hydroxylated monoclinic ZrO2(-111), with 4.5 bridging OH per nm², carrying the product of Mo(CO)6 → Mo(CO)5* + CO, reaction Mo(CO)5* + H2 → Mo(CO)4(H2)* + CO, 1.33 nm² cell, gas at 10 Pa
functional: transition-state theory on HSE06-D3(BJ)//r2SCAN+rVV10
remark: not checked against measurements; the ligand could probably leave far faster unaided
log10 of the rate constant from the adsorbed state in s⁻¹ at 250 °C: 3.4

methylated a-SiO2 (SiOCH model) with 2.8 Si-CH3 and 1.4 OH per nm², reaction O-[C3H9Si]* + Ru(EtCp)(dmpd) → O-Ru(EtCp)* + [C3H9Si]dmpd (Ru(EtCp)(dmpd) = (2,4-dimethylpentadienyl)(ethylcyclopentadienyl)ruthenium) at a full inhibitor layer of (dimethylamino)trimethylsilane (bound by SiMe3(NMe2) + H* → SiC3H9* + C2H7N; 0.7 per nm²), 1.45 nm² cell, gas at 10 Pa
functional: transition-state theory on HSE06-D3(BJ)//r2SCAN+rVV10
remark: not checked against measurements; one patch of a glass that a learned potential made; the slab may have a lower form; with estimated vibrations
log10 of the rate constant from the adsorbed state in s⁻¹ at 250 °C: -19.2

bare (111) face of copper, reaction AlMe3 → C3H8Al* + H* (by C-H scission; AlMe3 = trimethylaluminium) at a full inhibitor layer of acetic acid (bound by AcOH → C2H3O2* + ½ H2; 6.7 per nm²), less one molecule per cell,, 1.48 nm² cell, gas at 10 Pa
functional: transition-state theory on optB88-vdW//r2SCAN+rVV10
remark: not checked against measurements; the inhibitors move aside, over an unknown barrier; with estimated vibrations
log10 of the rate constant from the adsorbed state in s⁻¹ at 250 °C: -2.1

model native oxide of Mo: a-MoO3, 4.1 OH nm⁻², reaction [C4H9S]* + MoCl5 → Cl* + [C4H9S]MoCl4 at a full inhibitor layer of butanethiol (bound by BuSH + OH* → C4H9S* + H2O; 4.1 per nm²), less one molecule per cell,, 1.46 nm² cell, gas at 10 Pa
functional: transition-state theory on rev-vdW-DF2//r2SCAN+rVV10
remark: not checked against measurements; one patch of a glass that a learned potential made; with estimated vibrations
log10 of the rate constant from the adsorbed state in s⁻¹ at 400 °C: 7.7

amorphous WO3 with 4.1 OH per nm² (a model of tungsten's native oxide), reaction H2 → H* + H*, 1.46 nm² cell, gas at 10 Pa
functional: transition-state theory on ωB97M-V//r2SCAN+rVV10
remark: r2SCAN+rVV10 missed its lab check on barriers; one patch of a glass that a learned potential made; with estimated vibrations
log10 of the rate constant from the adsorbed state in s⁻¹ at 250 °C: -5.7

bare (110) face of molybdenum, reaction [C4H9S]* + Hf(NMe2)4 → NMe2* + [C4H9S]Hf(NMe2)3 (Hf(NMe2)4 = tetrakis(dimethylamido)hafnium) at a full inhibitor layer of butanethiol (bound by BuSH → C4H9S* + ½ H2; 5.9 per nm²), less one molecule per cell,, 1.54 nm² cell, gas at 10 Pa
functional: transition-state theory on optB88-vdW//r2SCAN+rVV10
remark: not checked against measurements; from a constrained structure, not a true saddle; with estimated vibrations
log10 of the rate constant from the adsorbed state in s⁻¹ at 250 °C: -40.1

amorphous Al2O3 with 7.2 OH per nm², reaction Ru(tmm)(CO)3 → Ru(tmm)(CO)2* + CO (Ru(tmm)(CO)3 = tricarbonyl(trimethylenemethane)ruthenium) at a full inhibitor layer of acetylacetone (enol) (bound by Hacac + OH* → C5H7O2* + H2O; 3.6 per nm²), 1.11 nm² cell, gas at 10 Pa
functional: transition-state theory on HSE06-D3(BJ)//r2SCAN+rVV10
remark: not checked against measurements; a higher saddle may lie on the way; a surface atom is drawn up, over an unknown barrier; an unconfirmed saddle; one patch of a glass that a learned potential made; the slab has a lower form; with estimated vibrations
log10 of the rate constant from the adsorbed state in s⁻¹ at 250 °C: -14.7

a-HfO2 with an OH site density of 6.7 sites/nm², reaction [C2H5O]* + MoCl5 → Cl* + [C2H5O]MoCl4 at a full inhibitor layer of ethanol (bound by EtOH + OH* → C2H5O* + H2O; 5.9 per nm²), less one molecule per cell,, 1.19 nm² cell, gas at 10 Pa
functional: transition-state theory on optB88-vdW//r2SCAN+rVV10
remark: not checked against measurements; a structure isn't fully relaxed; from a constrained structure, not a true saddle; its electronic state is in doubt; one patch of a glass that a learned potential made; the top may be a constrained point on the way into the layer; with estimated vibrations
log10 of the rate constant from the adsorbed state in s⁻¹ at 400 °C: 6.6

wurtzite CoO(0001) with 5.7 bridging OH per nm² (a model of cobalt's native oxide), reaction O-H* + Ru(EtCp)2 → O-Ru(EtCp)* + EtCpH (Ru(EtCp)2 = bis(ethylcyclopentadienyl)ruthenium) at a full inhibitor layer of aniline (bound by aniline + OH* → C6H6N* + H2O; 3.6 per nm²), less one molecule per cell,, 1.40 nm² cell, gas at 10 Pa
functional: transition-state theory on optB88-vdW//r2SCAN+rVV10
remark: not checked against measurements; the reference layer relaxed to a lower form; this method nearly closes the oxide's gap; with estimated vibrations
log10 of the rate constant from the adsorbed state in s⁻¹ at 250 °C: -16.4

bare C54-TiSi2(001), reaction Ru(tmm)(CO)3 → Ru(tmm)(CO)2* + CO* (Ru(tmm)(CO)3 = tricarbonyl(trimethylenemethane)ruthenium) at a full inhibitor layer of butylphosphonic acid (bound by BuPO3H2 → PC4H10O3* + H*; 3.8 per nm²), less one molecule per cell,, 1.57 nm² cell, gas at 10 Pa
functional: transition-state theory on rev-vdW-DF2//r2SCAN+rVV10
remark: not checked against measurements; a surface atom is drawn up, over an unknown barrier; from a constrained structure, not a true saddle; the slab has a lower form; with estimated vibrations
log10 of the rate constant from the adsorbed state in s⁻¹ at 250 °C: -5.3

bare (100) face of TiN, reaction MoO2Cl2 → MoO2Cl* + Cl* at a full inhibitor layer of butylamine (bound by BuNH2 → C4H10N* + ½ H2; 5.6 per nm²), 1.78 nm² cell, gas at 10 Pa
functional: transition-state theory on rev-vdW-DF2//r2SCAN+rVV10
remark: not checked against measurements; from a constrained structure, not a true saddle; the inhibitors move aside, over an unknown barrier; the rate leaves out the wait in a deeper state, so may be far too fast; the top may be a constrained point on the way into the layer; with estimated vibrations
log10 of the rate constant from the adsorbed state in s⁻¹ at 400 °C: 6.5

non-crystalline Si3N4 with 4.3 surface NH2 and 4.3 surface NH per square nanometer, reaction Ru(tmm)(CO)3 → Ru(tmm)(CO)2* + CO (Ru(tmm)(CO)3 = tricarbonyl(trimethylenemethane)ruthenium) at a full inhibitor layer of acetylacetone (enol) (bound by Hacac + NH2* → C5H7O2* + NH3; 3.4 per nm²), 1.16 nm² cell, gas at 10 Pa
functional: transition-state theory on optB88-vdW//r2SCAN+rVV10
remark: not checked against measurements; from a constrained structure, not a true saddle; its edge-sharing tetrahedra may be unusually reactive; one patch of a glass that a learned potential made; the slab has a lower form; with estimated vibrations
log10 of the rate constant from the adsorbed state in s⁻¹ at 250 °C: -47.9

bare Ru(0001), reaction Hf(MeCp)2Me(OMe) → Hf(MeCp)2(OMe)* + Me* (Hf(MeCp)2Me(OMe) = methoxo(methyl)bis(methylcyclopentadienyl)hafnium) at a full inhibitor layer of ethanol (bound by EtOH → C2H5O* + ½ H2; 5.7 per nm²), 1.57 nm² cell, gas at 10 Pa
functional: transition-state theory on rev-vdW-DF2//r2SCAN+rVV10
remark: not checked against measurements; an unconfirmed saddle; the inhibitors move aside, over an unknown barrier; with estimated vibrations
log10 of the rate constant from the adsorbed state in s⁻¹ at 250 °C: -13.1

Cl-terminated Si(100)-(2×1), one Cl per surface dimer atom, reaction aniline → NHPh* + H* (by N-H scission, opening one of the surface's Si-Si bonds), 1.18 nm² cell, gas at 10 Pa
functional: transition-state theory on rev-vdW-DF2//r2SCAN+rVV10
remark: this method missed its lab check on sticking probabilities; with estimated vibrations
log10 of the rate constant from the adsorbed state in s⁻¹ at 250 °C: -2.4

bare (110) face of tungsten, reaction Hf(NMe2)4 → Hf(NMe2)3* + NMe2* (Hf(NMe2)4 = tetrakis(dimethylamido)hafnium) at a full inhibitor layer of hexanethiol (bound by HexSH → C6H13S* + ½ H2; 6.1 per nm²), 1.48 nm² cell, gas at 10 Pa
functional: transition-state theory on rev-vdW-DF2//r2SCAN+rVV10
remark: not checked against measurements; from a constrained structure, not a true saddle; the inhibitors move aside, over an unknown barrier; with estimated vibrations
log10 of the rate constant from the adsorbed state in s⁻¹ at 250 °C: -118.6

amorphous Ta2O5 with 4.7 OH per nm², reaction Ru(tmm)(CO)3 → Ru(tmm)(CO)2* + CO (Ru(tmm)(CO)3 = tricarbonyl(trimethylenemethane)ruthenium) at a full inhibitor layer of ethanol (bound by EtOH + OH* → C2H5O* + H2O; 4.7 per nm²), 1.27 nm² cell, gas at 10 Pa
functional: transition-state theory on rev-vdW-DF2//r2SCAN+rVV10
remark: not checked against measurements; a surface atom is drawn up, over an unknown barrier; from a constrained structure, not a true saddle; one patch of a glass that a learned potential made; the slab has a lower form; with estimated vibrations
log10 of the rate constant from the adsorbed state in s⁻¹ at 250 °C: -21.8

amorphous TiO2 with 4.1 OH per nm², reaction [C2H3O2]* + HfCl4 → Cl* + [C2H3O2]HfCl3* at a full inhibitor layer of acetic acid (bound by AcOH + OH* → C2H3O2* + H2O; 4.1 per nm²), less one molecule per cell,, 1.46 nm² cell, gas at 10 Pa
functional: transition-state theory on ωB97M-V//r2SCAN+rVV10
remark: not checked against measurements; one patch of a glass that a learned potential made; with estimated vibrations
log10 of the rate constant from the adsorbed state in s⁻¹ at 250 °C: 3.8

Cu2O(100) with 5.6 bridging OH per nm² (a model of copper's native oxide), reaction Hf(NMe2)4 → Hf(NMe2)3* + NMe2* (Hf(NMe2)4 = tetrakis(dimethylamido)hafnium) at a full inhibitor layer of ethanol (bound by EtOH + OH* → C2H5O* + H2O; 5.6 per nm²), 1.43 nm² cell, gas at 10 Pa
functional: transition-state theory on rev-vdW-DF2//r2SCAN+rVV10
remark: not checked against measurements; a surface atom is drawn up, over an unknown barrier; from a constrained structure, not a true saddle; with estimated vibrations
log10 of the rate constant from the adsorbed state in s⁻¹ at 250 °C: -32.5

clean CoSi2(111) surface with Si-Co-Si trilayer termination, reaction SiMe3(NMe2) → SiMe3* + NMe2* (SiMe3(NMe2) = (dimethylamino)trimethylsilane), 1.10 nm² cell, gas at 10 Pa
functional: transition-state theory on optB88-vdW//r2SCAN+rVV10
remark: r2SCAN+rVV10 missed its lab check on sticking probabilities; with estimated vibrations
log10 of the rate constant from the adsorbed state in s⁻¹ at 250 °C: 3.1